First-principles data

SiTi [Fm-3m] was studied in DFT (LDA), where its density of states at the Fermi energy equals 0.270 states/eV per atom and its average electron speed at the Fermi level equals 3.519 10⁵ m/s.